Calculated properties

Q: What does r2SCAN+U give for Sr₂HoWO₆ (C2/m)?
A: The crystal density is 7.40 g/cm³ and the energy relative to the most stable decomposition products is 12 meV/atom.

Task: estimate the DFT (PBEsol) result for zinc hexathiohypodiphosphate (Zn₂P₂S₆) (C2/m).
Answer: formation enthalpy -0.44 eV/atom

Q: What does DFT (r2SCAN) give for Sm3AgSiS7 (P63) (remark: 4f levels left out)?
A: The calculated direct band gap is 2.27 eV.

Task: estimate the DFT (r2SCAN) result for LaMn₂Ge₂ (I4/mmm).
Answer: bulk modulus B 77 GPa

Q: What does DFT (r2SCAN) give for Li₂Ti₃Al₅ (P4/mmm)?
A: The total magnetic moment per atom is 0.00 μB/atom.

Task: estimate the DFT (PBE) result for Ta₅ReRu₂Os₂ (R3̄m) (spin-unpolarized).
Answer: G-modulus 71 GPa and E 195 GPa

Q: What does hybrid DFT (HSE06) give for Cs₂KYCl₆ (Fm3̄m)?
A: The calculated energy band gap is 6.44 eV.

Q: What does r2SCAN+rVV10 give for LiBaAs7 (Ama2)?
A: The V/N is 27.6 Å³ per atom.

Task: estimate the DFT (r2SCAN) result for zinc chromate(VI) (ZnCrO₄) (I4₁/amd).
Answer: total magnetic moment per atom 0.00 μB/atom

Q: What does hybrid DFT (HSE06) give for Cs₂SnGeCl₆ (Fm3̄m)?
A: The total magnetic moment per atom is 0.00 μB/atom.

Task: estimate the DFT (r2SCAN) result for CaAl2SiO6 (Cc).
Answer: crystal density 3.44 g/cm³, energy relative to the most stable decomposition products 56 meV/atom and E_coh per atom 6.35 eV/atom
In the lab, CaAl2SiO6 (Ca-Tschermaks (clinopyroxene), C2/c) shows a density of 3.438 g/cm³ (X-ray density).

Q: What does DFT (r2SCAN) give for a (100)-oriented La₃Al surface (Pm3̄m)?
A: The γ_surf is 0.83 J m⁻².

Task: estimate the DFT (r2SCAN) result for Mg₃VO₄ (P2₁/m).
Answer: formation enthalpy -2.78 eV/atom

Q: What does DFT (r2SCAN) give for CoCr₅S₈ (I4̄m2)?
A: The maximum local magnetic moment is 3.17 μB, the saturation magnetic polarisation Js is 0.61 T and the E(lowest non-FM order) − E(FM) is -46.8 meV per magnetic atom.

Task: estimate the r2SCAN+U result for Ni₂Co₃O₈ (R3̄m).
Answer: formation enthalpy -0.98 eV/atom

Task: estimate the DFT (r2SCAN) result for Na₂LiAlF₆ (R3̄).
Answer: crystal density 3.09 g/cm³, energy relative to the most stable decomposition products 8 meV/atom and E_coh per atom 4.69 eV/atom